Simulation summary

## RbYIn₂Cl₆ (R3)
TASK results
calculated widest gap near the Fermi level: 4.971 eV
calculated gap between filled and empty levels: 4.971 eV

## TiVZn₄ (P4/mmm), (101)-oriented surface, d_slab = 10.6 Å
DFT-LDA results
work function: 4.56 eV

## Sr2MgPt4Ga3 (P-4m2), neutral Ga vacancy (8-fold site), 40-atom cell, from the pure elements
HSE06 hybrid DFT results
remark: doubtful: it includes the strain energy of another functional's geometry
defect formation energy: 1.77 eV

## Ge₃Si₂C (I4̄m2)
r2SCAN+D3(BJ) results
remark: doubtful: it includes the strain energy of another functional's geometry
energy of formation: 0.38 eV/atom

## IrIn₅ (I4/mcm)
BEEF-vdW results
density of states within about 0.4 eV of the Fermi level: 0.370 states/eV per atom

## ZnAl₂GeN₄ (I4̄2m), boron substituting for germanium, 1 in every 5 substituted
r2SCAN meta-GGA results
lattice constant a: 4.431 Å
lattice constant c: 8.619 Å
mean distance from the doped site to its 4 nearest neighbours: 1.625 Å
change in volume per atom: -2.564 %

## In5GaAs3Sb3 (P3m1), neutral In vacancy (site 5 of 5), 36-atom cell, from the pure elements
r2SCAN+rVV10 results
remark: doubtful: it includes the strain energy of another functional's geometry
defect formation energy: 2.65 eV

## ScAlGe (I4/mmm)
r2SCAN meta-GGA results
volume: 17.9 Å³/atom

## ordered Ba₀.₂Ca₀.₈Te (C2/m), (100)-oriented surface, d_slab = 13.1 Å
PBEsol+D3 results
remark: doubtful: it includes the strain energy of another functional's geometry
surface energy: 0.89 J/m2

## Ta₄AuC₃ (P6₃/mmc), indium substituting for gold, 25% In doping
HSE06 hybrid DFT results
density of states within about 0.4 eV of the Fermi level: 0.301 states/eV per atom

## NiSnBi (R3̄m)
HSE12s results
density of states within about 0.2 eV of the Fermi level: 0.283 states/eV per atom

## molybdic anhydride-II (P2₁/m), cobalt substituting for molybdenum, 1 in every 8 substituted
r2SCAN-L results
net spin moment of the cell: 3 μB
largest spin moment on one atom: 0.979 μB

## La₈P₃Se₅ (R3̄m), neutral phosphorus-on-selenium antisite (site 3 of 3), relative to the pure elements, supercell of 32 atoms
r2SCAN+rVV10 results
remark: doubtful: it includes the strain energy of another functional's geometry
defect formation energy: 0.95 eV

## YSc2AlInN5 (C2/m)
DFT (PBEsol) results
volume: 11.5 Å³/atom

## In2VO5 (Cmcm), (010) surface, 10.7 Å film
DFT (PBEsol) results
remark: doubtful
surface energy: 0.83 J/m2

## Rb₃RhH₆ (Fm3̄m), (110)-oriented surface, d_slab = 9.1 Å
optB86b-vdW results
ionization energy: 3.77 eV